At the DFT (LDA) level, a phosphorus-on-nitrogen substitution (P_N) (4-fold site) in Ba5NbN4F2 (space group #38) (1 out of 16) (remark: doubtful: it includes the strain energy of another functional's geometry) shows a substitution energy of 1.15 eV.
According to TM, a platinum-on-iridium substitution (Pt_Ir) (site 2 of 2) in TaIr (space group #51) (1 out of 12) (remark: doubtful: it includes the strain energy of another functional's geometry) has a substitution energy of -0.17 eV.
According to DFT-PBEsol, a chlorine-on-sulfur substitution (Cl_S) in AgInGeS4 (space group #82) (1 out of 20) has a substitution energy of 0.41 eV.
According to r²SCAN+rVV10+SOC, a niobium-on-scandium substitution (Nb_Sc) (12-fold site) in Sc3Zn9Al2 (space group #12) (1 out of 6) (remark: doubtful: it includes the strain energy of another functional's geometry) has a substitution energy of 1.60 eV.